inward diffusion of C at the Al/Ru-terminated RuAl(110) surface, 1.3 C atoms/nm², from its most stable site up to 2.15 Å deep to that 2.15 to 4.3 Å deep
functional: rev-vdW-DF2 + harmonic transition-state theory
remark: not checked against measurements
log₁₀ k (T = 200 °C, k in s⁻¹): -4.7
log₁₀ k (T = 300 °C, k in s⁻¹): -1.6
log₁₀ k (T = 400 °C, k in s⁻¹): 0.6

outward O diffusion step at the CoSi(100) surface terminated by Co and Si, 8 O* per cell, areal density 10.3 nm⁻², weakest-binding O emerging from its minimum-energy site ≤ 2.15 Å deep to its minimum-energy surface site, other O* staying adsorbed
functional: BEEF-vdW + harmonic transition-state theory on rescaled rev-vdW-DF2 geometries and vibrations
remark: not checked against measurements; the highest saddle may be that of a move along the surface; the saddle leads to a state with another adatom moved
log₁₀ k (T = 200 °C, k in s⁻¹): 10.6
log₁₀ k (T = 300 °C, k in s⁻¹): 11.1
log₁₀ k (T = 400 °C, k in s⁻¹): 11.4

fluorine outdiffusion at silicon-terminated tetragonal MoSi2(112), 8 F adatoms per cell (9.7 per nm²), the least tightly bound one going from its lowest-energy absorbed state 2.15–4.3 Å deep to the lowest-energy one up to 2.15 Å deep, the rest staying on the surface
functional: r²SCAN+rVV10 + harmonic transition-state theory on rescaled rev-vdW-DF2 geometries and vibrations
remark: not checked against measurements; a whole plane shifted sideways, so it may depend on the slab's size; a lower route may have been missed
log₁₀ k (T = 200 °C, k in s⁻¹): 6.7
log₁₀ k (T = 300 °C, k in s⁻¹): 7.8
log₁₀ k (T = 400 °C, k in s⁻¹): 8.6

Y2Si2O7 in the amorphous state, reaction Y-O + NH3 → Y-NH2 + H-O of one molecule with one Y-O bond, single typical site, bond length 2.3 Å, first shell of target Y: 7 O, of leaving O: 1 Si and 3 Y, angles to the bond at O: 98°, 105°, 129°
functional: transition-state theory on r²SCAN+rVV10
remark: not checked against measurements; a learned potential made the glass; other bonds change too; may be several orders of magnitude too high; the search is unsure in glasses with a metal; the attacked bond doesn't fully break; no tunnelling or back reaction
log₁₀ of the elementary-step rate constant in s⁻¹ once the molecule has reached the bond, at 25 °C: -28.3
common logarithm of the rate per bond in s⁻¹ at sorption equilibrium with 1 bar of gas at 25 °C: -35.6

non-crystalline SiOₓ of composition x = 1.75 (Si40O70 cell), reaction Si-O + HBr → Si-Br + H-O of one molecule with one Si-O bond, cleavage of one 1.63 Å bond selected for a low-lying TS, attacked Si coordinated to 3 O and 1 Si, departing O to 2 Si, bond angle 129° at that O
functional: transition-state theory on r²SCAN+rVV10
remark: not checked against measurements; the glass is a bond-switching model; may be several orders of magnitude too high; the highest of 2 saddles; rough, as the saddle's unstable mode wasn't resolved; no tunnelling or back reaction
log₁₀ of the elementary-step rate constant in s⁻¹ once the molecule has reached the bond, at 25 °C: -7.5
common logarithm of the rate per bond in s⁻¹ at sorption equilibrium with 1 bar of gas at 25 °C: -7.9

outward B diffusion step at the TiSi(210) surface terminated by Si and Ti, axes b < c < a, 1.0 B atoms/nm², from its most stable site up to 2.15 Å deep to that on the surface
functional: BEEF-vdW + harmonic transition-state theory on rescaled rev-vdW-DF2 geometries and vibrations
remark: not checked against measurements; run without spin, though it may be magnetic; a host atom moved far off its site; the saddle leads to a state with a displaced host atom
log₁₀ k (T = 200 °C, k in s⁻¹): -9.2
log₁₀ k (T = 300 °C, k in s⁻¹): -5.3
log₁₀ k (T = 400 °C, k in s⁻¹): -2.6

migration of the N atom deeper into Ru at its (10-10) surface, N coverage 4.3 nm⁻² (3 per cell), least strongly bound atom, lowest-energy subsurface site at depth ≤ 2.15 Å → lowest-energy site at depth 2.15–4.3 Å, others stay on the surface
functional: r²SCAN+rVV10 + harmonic transition-state theory on rescaled rev-vdW-DF2 geometries and vibrations
remark: not checked against measurements
log₁₀ k (T = 200 °C, k in s⁻¹): -11.6
log₁₀ k (T = 300 °C, k in s⁻¹): -7.4
log₁₀ k (T = 400 °C, k in s⁻¹): -4.4

In2O3 in the amorphous state, reaction In-O + H2 → In-H + H-O of one molecule with one In-O bond, one representative bond of length 2.23 Å between the attacked In (bound to 6 O) and the departing O (bound to 4 In, at 101°, 103° and 114° to the bond)
functional: transition-state theory on r²SCAN+rVV10
remark: not checked against measurements; a learned potential made the glass; other bonds change too; may be several orders of magnitude too high; the search is unsure in glasses with a metal; reducing the cations instead may be far more favourable; rough, as the saddle's unstable mode wasn't resolved; no tunnelling or back reaction
log₁₀ of the elementary-step rate constant in s⁻¹ once the molecule has reached the bond, at 25 °C: 2.8
common logarithm of the rate per bond in s⁻¹ at sorption equilibrium with 1 bar of gas at 25 °C: -25.7

inward diffusion of H at the ferromagnetic Ni(111) surface, the most weakly bound atom of an adsorbed layer of 10.5 H atoms/nm² (5 per cell), with the others left on the surface, from its most stable site on the surface to that up to 2.15 Å deep, no tunneling
functional: r²SCAN+rVV10 + harmonic transition-state theory on rescaled rev-vdW-DF2 geometries and vibrations
remark: not checked against measurements
log₁₀ k (T = 200 °C, k in s⁻¹): 3.5
log₁₀ k (T = 300 °C, k in s⁻¹): 5.2
log₁₀ k (T = 400 °C, k in s⁻¹): 6.4

inward diffusion of S at the W(100) surface, 1.2 S atoms/nm², from its most stable site on the surface to that 2.15 to 4.3 Å deep
functional: r²SCAN+rVV10 + harmonic transition-state theory on rescaled rev-vdW-DF2 geometries and vibrations
remark: not checked against measurements; the saddle leads to a state with a displaced host atom
log₁₀ k (T = 200 °C, k in s⁻¹): -61.4
log₁₀ k (T = 300 °C, k in s⁻¹): -48.6
log₁₀ k (T = 400 °C, k in s⁻¹): -39.5

subsurface O migration toward the (111) surface of Pt, 2 O* per cell, areal density 4.2 nm⁻², weakest-binding O emerging from its minimum-energy site ≤ 2.15 Å deep to its minimum-energy surface site, other O* staying adsorbed
functional: rev-vdW-DF2 + harmonic transition-state theory
remark: not checked against measurements
log₁₀ k (T = 200 °C, k in s⁻¹): 11.4
log₁₀ k (T = 300 °C, k in s⁻¹): 11.7
log₁₀ k (T = 400 °C, k in s⁻¹): 11.9